{"formula": "H-passivated Ge(100)-(2×1), each dimer atom bonded to one H", "case": "reaction Ge-H* + AlCl3 → Ge-Cl* + AlHCl2 (ligand's swap with surface hydrogen), 1.28 nm² supercell", "xc": "r²SCAN+rVV10", "length of the new Ge-Cl bond in the product [Å]": 2.19}